HISS + one-dimensional multiphonon theory with HSE06 coupling run on corundum (alumina), Ru-for-Al substitution, overall spin moment 3 μB when the defect charge is +2, 2 μB when it is +1 (remark: depends on where the coupling is taken; such values missed their lab check badly, and real capture can be far faster) finished: direct NMP hole capture cross section, 300 K, charge state +1 = 3e-20 cm²
HSE06 + one-dimensional multiphonon theory run on baddeleyite-type hafnium oxide, Fe-for-Hf substitution, overall spin moment 6 μB when the defect charge is +2, 5 μB when it is +1 (remark: the same atoms are lower as another defect; the spin is unsure; the host also self-traps holes; such values missed their lab check badly, and real capture can be far faster) finished: direct NMP hole capture cross section, 300 K, charge state +1 = 1e-19 cm², direct NMP hole capture cross section, 150 K, charge state +1 = 1.1e-21 cm², direct NMP hole capture cross section, 450 K, charge state +1 = 8.4e-19 cm², hole capture coefficient Cp at 300 K by direct multiphonon capture, initial charge state +1 = 6.7e-13 cm³/s, thermal activation energy of σp near 300 K, hole capture by the defect in charge state +1 = 0.15 eV
HISS + one-dimensional multiphonon theory with HSE06 coupling run on 4H-silicon carbide, N interstitial, M_tot = 1 μ_B at q = 0, M_tot = 0 μ_B at q = -1, metastable state at q = -1 (remark: from an extrapolated curve; other routes probably dominate; such values missed their lab check badly, and real capture can be far faster) finished: direct NMP hole capture cross section, 300 K, charge state -1 = 5.2e-21 cm²
DD-r²SCAN + one-dimensional multiphonon theory with HSE06 coupling run on IGZO (InGaZnO4) (P2/m, monoclinic), pair made of a Ga-on-Zn antisite and a missing O atom, cation-ordered structure, O site coordinated by 2 Ga + 2 Zn, average distance 1.99 Å, total magnetic moment 1 μB for q = +2 and 0 μB for q = +1, metastable configuration for q = +2 (remark: one charge is never the lowest (negative U); the pair isn't bound at some charges; depends on where the coupling is taken; such values missed their lab check badly, and real capture can be far faster) finished: direct NMP hole capture cross section, 300 K, charge state +1 = 2.1e-21 cm²
HSE06 + one-dimensional multiphonon theory run on zinc-blende gallium arsenide (F-43m, cubic), missing As atom, overall spin moment 0 μB when the defect charge is +1, 1 μB when it is 0 (remark: one charge is never the lowest (negative U); such values missed their lab check badly, and real capture can be far faster) finished: σn(T = 300 K) for direct multiphonon capture of an electron at a defect of charge +1 = 1.3e-14 cm², σn(T = 150 K) for direct multiphonon capture of an electron at a defect of charge +1 = 3.4e-14 cm², σn(T = 450 K) for direct multiphonon capture of an electron at a defect of charge +1 = 7.5e-15 cm², direct multiphonon electron capture coefficient at 300 K for the defect in charge state +1 = 6.2e-07 cm³/s, Eσ for electron capture near 300 K, initial charge state q = +1 = -0.04 eV, direct NMP hole capture cross section, 300 K, charge state 0 = 7.3e-21 cm²
HISS + one-dimensional multiphonon theory with HSE06 coupling run on zinc-blende Si0.5Ge0.5, C interstitial, chemically ordered alloy, total spin moment of 1 μ_B in the +1 charge state and 0 μ_B in the 0 charge state (remark: such values missed their lab check badly, and real capture can be far faster) finished: direct NMP hole capture cross section, 300 K, charge state 0 = 9.8e-17 cm²
HSE06 + one-dimensional multiphonon theory run on bixbyite indium oxide (Ia-3, cubic), Cr-for-In substitution, 6-fold O-coordinated In site, mean distance 2.18 Å, total magnetic moment 2 μB for q = +1 and 3 μB for q = 0, metastable configuration for q = +1 (remark: the host also self-traps holes; from an extrapolated curve; near or past the s-wave limit, so it only shows fast capture; such values missed their lab check badly, and real capture can be far faster) finished: direct NMP hole capture cross section, 300 K, charge state 0 = 1.7e-14 cm², direct NMP hole capture cross section, 150 K, charge state 0 = 2.5e-14 cm², direct NMP hole capture cross section, 450 K, charge state 0 = 1.3e-14 cm², hole capture coefficient Cp at 300 K by direct multiphonon capture, initial charge state 0 = 9e-08 cm³/s, thermal activation energy of σp near 300 K, hole capture by the defect in charge state 0 = -0.02 eV
HSE06 + one-dimensional multiphonon theory run on diamond cubic Si (Fd-3m), Au on Si's site next to Sb on Si's site, net spin 2 μB at charge 0 and 1 μB at charge -1 (remark: the spin is unsure; from an extrapolated curve; other routes probably dominate; such values missed their lab check badly, and real capture can be far faster) finished: direct NMP hole capture cross section, 300 K, charge state -1 = 4.9e-21 cm², direct NMP hole capture cross section, 450 K, charge state -1 = 5.7e-19 cm², hole capture coefficient Cp at 300 K by direct multiphonon capture, initial charge state -1 = 7.6e-14 cm³/s, thermal activation energy of σp near 300 K, hole capture by the defect in charge state -1 = 0.34 eV
HSE06 + one-dimensional multiphonon theory run on wurtzite gallium nitride (P63mc, hexagonal), pair made of a Sn-for-Ga substitution and a missing Ga atom, overall spin moment 1 μB when the defect charge is -1, 0 μB when it is -2 (remark: the carrier changes its orbital on the way; such values missed their lab check badly, and real capture can be far faster) finished: σn(T = 300 K) for direct multiphonon capture of an electron at a defect of charge -1 = 1.7e-20 cm², σn(T = 150 K) for direct multiphonon capture of an electron at a defect of charge -1 = 2.5e-21 cm², σn(T = 450 K) for direct multiphonon capture of an electron at a defect of charge -1 = 5.5e-20 cm², direct multiphonon electron capture coefficient at 300 K for the defect in charge state -1 = 4.4e-13 cm³/s, Eσ for electron capture near 300 K, initial charge state q = -1 = 0.08 eV
DD-r²SCAN + one-dimensional multiphonon theory with HSE06 coupling run on β-Si3N4 (P63/m), Sb on Si's site, net spin 1 μB at charge 0 and 0 μB at charge -1, in a metastable form at charge -1 (remark: one charge is never the lowest (negative U); depends on where the coupling is taken; such values missed their lab check badly, and real capture can be far faster) finished: σn(T = 300 K) for direct multiphonon capture of an electron at a defect of charge 0 = 3.4e-18 cm²
r²SCAN + one-dimensional multiphonon theory with HSE06 coupling run on zinc-blende boron arsenide, missing B atom, overall spin moment 3 μB when the defect charge is 0, 2 μB when it is -1 (remark: the spin is unsure; from an extrapolated curve; other routes probably dominate; such values missed their lab check badly, and real capture can be far faster) finished: direct NMP hole capture cross section, 300 K, charge state -1 = 1.5e-16 cm²
r²SCAN + one-dimensional multiphonon theory with HSE06 coupling run on monoclinic ZrO2 (P21/c), vacancy of O, on the O site with 3 Zr neighbours at a mean 2.09 Å, net spin 0 μB at charge +2 and 1 μB at charge +1 (remark: from an extrapolated curve; near or past the s-wave limit, so it only shows fast capture; such values missed their lab check badly, and real capture can be far faster) finished: σn(T = 300 K) for direct multiphonon capture of an electron at a defect of charge +2 = 5e-14 cm²
HSE06 + one-dimensional multiphonon theory run on monoclinic gallium oxide, As-for-O substitution, 3-fold Ga-coordinated O site, mean distance 1.91 Å, total magnetic moment 0 μB for q = +3 and 1 μB for q = +2, metastable configuration for q = +3 (remark: it has rearranged away from the named sites; one charge is never the lowest (negative U); from an extrapolated curve; near or past the s-wave limit, so it only shows fast capture; such values missed their lab check badly, and real capture can be far faster) finished: σn(T = 300 K) for direct multiphonon capture of an electron at a defect of charge +3 = 1.6e-13 cm², σn(T = 150 K) for direct multiphonon capture of an electron at a defect of charge +3 = 3.4e-13 cm², σn(T = 450 K) for direct multiphonon capture of an electron at a defect of charge +3 = 9.7e-14 cm², direct multiphonon electron capture coefficient at 300 K for the defect in charge state +3 = 3.6e-06 cm³/s, Eσ for electron capture near 300 K, initial charge state q = +3 = -0.03 eV
HSE06 + one-dimensional multiphonon theory run on diamond-cubic Ge (Fd-3m), Cr on Ge's site, net spin 2 μB at charge 0 and 3 μB at charge -1 (remark: may be a broken-symmetry spin state; the carrier changes its orbital on the way; from an extrapolated curve; other routes probably dominate; such values missed their lab check badly, and real capture can be far faster) finished: σn(T = 300 K) for direct multiphonon capture of an electron at a defect of charge 0 = 1.2e-18 cm², σn(T = 150 K) for direct multiphonon capture of an electron at a defect of charge 0 = 7.7e-21 cm², σn(T = 450 K) for direct multiphonon capture of an electron at a defect of charge 0 = 8.8e-18 cm², direct multiphonon electron capture coefficient at 300 K for the defect in charge state 0 = 2.9e-11 cm³/s, Eσ for electron capture near 300 K, initial charge state q = 0 = 0.15 eV
r²SCAN + one-dimensional multiphonon theory with HSE06 coupling run on low quartz (silica), Sc-for-Si substitution, overall spin moment 1 μB when the defect charge is 0, 0 μB when it is -1 (remark: from an extrapolated curve; other routes probably dominate; near or past the s-wave limit, so it only shows fast capture; such values missed their lab check badly, and real capture can be far faster) finished: direct NMP hole capture cross section, 300 K, charge state -1 = 4.8e-13 cm²
DD-r²SCAN + one-dimensional multiphonon theory with HSE06 coupling run on zinc-blende InP (F-43m), Ir on In's site, net spin 0 μB at charge +2 and 1 μB at charge +1 (remark: such values missed their lab check badly, and real capture can be far faster) finished: direct NMP hole capture cross section, 300 K, charge state +1 = 5e-16 cm²
DD-r²SCAN + one-dimensional multiphonon theory with HSE06 coupling run on cubic yttrium oxide, missing O atom, overall spin moment 1 μB when the defect charge is +1, 0 μB when it is 0 (remark: other routes probably dominate; such values missed their lab check badly, and real capture can be far faster) finished: σn(T = 300 K) for direct multiphonon capture of an electron at a defect of charge +1 = 1.1e-16 cm²